DFT results

At the HSE06+D3(BJ) level, CuSiO3 (space group Pmma, #51) (+1% biaxial strain in the (001) plane) (remark: not the ground state) shows a lowest zone-centre optic mode frequency (negative when imaginary) of 46.69 cm-1.